transition state for conversion of SnClF and HF into SnF2 and HCl by homogeneous vapor-phase protonolysis, reaction path with spin multiplicity 1
functional: ωB97X-D3(BJ)
Sn-Cl distance (breaking bond): 2.74 Å
Sn-Cl Mayer bond order (breaking bond): 0.42
H-F distance (breaking bond): 1.36 Å
H-F Mayer bond order (breaking bond): 0.24
Sn-F distance (forming bond): 2.08 Å
Sn-F Mayer bond order (forming bond): 0.53

bare hexagonal La2O3(0001), ordered monolayer of the sulfonic acid C4H10O3S (R-SO3H → RSO3* + H*, R = butyl, H* on a surface anion), 4.99 molecules per nm², 2 per cell
functional: BEEF-vdW on rev-vdW-DF2 geometries
remark: this kind of calculation missed its lab check; such changes were mostly too negative; includes a rearrangement of the surface
change in work function on coating (the step in the vacuum level, with no band bending): -0.64 eV

Co(CO)(NO)* → Co(NO)* + CO* step on a mixed Al/Co-terminated CoAl(110) slab carrying 11.0 co-adsorbed O per nm², simulation cell of 0.91 nm² in the surface plane
functional: harmonic transition-state theory on optB88-vdW//rev-vdW-DF2
remark: the same calculation in rev-vdW-DF2 missed its lab check on clean surfaces' barriers; the surface itself rearranges; the program warned about an electronic state
log10 of the forward rate constant in s⁻¹ (200 °C): 8.1
log10 of the forward rate constant in s⁻¹ (300 °C): 9.0
log10 of the forward rate constant in s⁻¹ (400 °C): 9.7

gas-phase dissociative ionization e⁻ + Si(NMe2)2(OH) → Si(NMe2)(OH) + NMe2⁺ (rearranged) + 2 e⁻
functional: CCSD(T)//ωB97X-D3(BJ)
remark: not checked against measurements
thermochemical threshold energy at 0 K: 7.61 eV

sphalerite (zinc sulphide), V(Zn) defect, μ_tot(q = 0) = 0 μB, μ_tot(q = -1) = 1 μB
functional: DFT (r2SCAN)
remark: the spin is unsure; one charge is never the lowest (negative U); one vibration describes it poorly; less sure for a partly filled level; from an extrapolated curve; such barriers missed their lab check, and real ones can be far lower
Marcus capture barrier (electron capture at charge 0): 0.04 eV
classical capture barrier from the configuration-coordinate curves (hole capture at charge -1): 0.70 eV
Marcus capture barrier (hole capture at charge -1): 0.42 eV

clean Ni(111) single-crystal surface, ordered monolayer of the carboxylic acid C7HF5O2 (R-COOH → RCOO* + ½ H2, R = pentafluorophenyl), areal density 3.21 nm⁻², 2-molecule supercell
functional: r²SCAN+rVV10 on rev-vdW-DF2 geometries
remark: this kind of calculation missed its lab check; such changes were mostly too negative
change in work function on coating: 0.13 eV

Si-doped wurtzite Zn0.67Mg0.33O with Si on 4.17% of cation sites and charge-compensating vacancies on 4.17% of cation sites, zero pressure, one Zn28Mg16Si2O48 SQS, single-domain state
functional: r²SCAN+rVV10
remark: not checked against measurements
piezoelectric constant e33: 1.51 C/m²
piezoelectric constant e31: -0.55 C/m²
piezoelectric constant e15: -0.44 C/m²
piezoelectric constant e31,f of a clamped film: -1.41 C/m²

SiHCl3* → SiHCl2* + Cl* on Si-terminated PtSi(011) (b < a < c) with 15.8 Si nm⁻² preadsorbed, simulation cell of 1.58 nm² in the surface plane
functional: harmonic transition-state theory on r²SCAN+rVV10//rev-vdW-DF2
remark: the same calculation in rev-vdW-DF2 missed its lab check on clean surfaces' barriers; the surface itself rearranges; the layer rearranges into a lower form than its reference; the layer rearranges into a higher form than its reference, and a lower one may exist; the search may have missed a lower arrangement of the layer; the saddle is mainly another motion than the bond's breaking
log10 of the backward rate constant in s⁻¹ (300 °C, per site at unit coverages): -0.9

gaseous AlMe2(iPr-amd), name: (N,N'-diisopropylacetamidinato)dimethylaluminium
functional: B2GP-PLYP-D3(BJ)//ωB97X-D3(BJ)
remark: not checked against measurements; the ion is at best metastable
anion vertical detachment energy: 0.41 eV

gaseous Ti(O)H, name: hydridooxotitanium
functional: binary-encounter-Bethe (BEB) theory on Hartree-Fock orbitals with an ωB97M-V threshold
remark: not checked against measurements; its ionization threshold is unsure
electron-impact ionization rate coefficient (Maxwellian electrons, kT = 2 eV): 2.6e-16 m³/s
electron-impact ionization rate coefficient (Maxwellian electrons, kT = 3 eV): 1.9e-15 m³/s
electron-impact ionization rate coefficient (Maxwellian electrons, kT = 5 eV): 1.1e-14 m³/s
electron-impact ionization rate coefficient (Maxwellian electrons, kT = 10 eV): 4.9e-14 m³/s

amorphous In-Zn oxide (In:Zn = 5:1), O atom (bonded to 4 In; 3.11 Å from the defect) at interstitial H (charge -1; as H on metal; nearest metals In at 1.8 Å, In at 1.9 Å, In at 3.0 Å, In at 3.5 Å and Zn at 3.6 Å)
functional: DFT (r2SCAN)
remark: such values missed their lab check; a learned potential made the glass; usually not the lowest form at this charge
quadrupole coupling C_Q of ¹⁷O: -1.33 MHz
field-gradient asymmetry η: 0.54

a Ga dangling bond (backed by three N) with added H near the interface of Si3N4 on the polar faces of Al0.25Ga0.75N, 0.6 Å into the Al0.25Ga0.75N from interface 1, the metal face, (0001), of Al0.25Ga0.75N against Si3N4
functional: hybrid DFT (HSE06)
remark: one site in one model; a lower structure may be missing; not checked against measurements
binding energy (positive if bound) relative to interstitial H 5.8 Å into the Al0.25Ga0.75N (Fermi level at mid-gap of Al0.25Ga0.75N): 0.29 eV